orthorhombic HfZrSi₂SeS (space group Imm2, No. 44) by DFT-PBEsol -> bulk modulus B0 121 GPa
HfSnSi2O8 (space group I-4m2) by DFT-PBEsol -> stiffness matrix element C33 463.1 GPa, stiffness matrix element C44 98.86 GPa, νH 0.300, longitudinal sound speed in the polycrystalline material 7.507 km/s, aggregate shear-wave velocity VS 4.009 km/s, Debye temperature derived from elastic moduli 604.6 K
Ge2Sb2Te5 (space group Cm) by DFT-r2SCAN -> separation of the closest pair of atoms 2.736 Å
trigonal indium gallium sulfide (InGa₃S₄) (space group P3m1, No. 156), Zn replacing In, sublattice concentration 1/4 by PBE+D3(BJ) -> cell parameter a 3.660 Å, lattice constant c 15.21 Å, average distance from the dopant site to its 4 nearest neighbors 2.356 Å, change in average atomic volume -2.230 %